Computed values

At the HSE06 level, C4S6 (P-1) shows a calculated least direct gap of 1.64 eV.

According to r2SCAN+D3, CaBr2·2H2O (C2/m) has a calculated least direct gap of 5.32 eV.

According to optB86b-vdW, GaSiS (R-3m) has a calculated least direct gap of 0.86 eV.

According to r2SCAN+D4, (SClF2)(AsF6) (P2_1) has a calculated least direct gap of 5.48 eV.

According to PBE0, KIF4 (P4/mmm) has a calculated least direct gap of 4.62 eV, a density of 3.04 g/cm³ and an energy above competing phases of 28 meV/atom.

According to r2SCANh, LiYCl4 (I4_1/a) has a calculated least direct gap of 5.84 eV, a density of 2.92 g/cm³ and an energy above competing phases of 10 meV/atom.

At the r2SCAN+rVV10 level, K3GdAs2S8 (C2/c) shows a calculated least direct gap of 2.12 eV.

According to r2SCAN+U, Li4CoCr3O8 (P2/m) has a calculated least direct gap of 2.47 eV.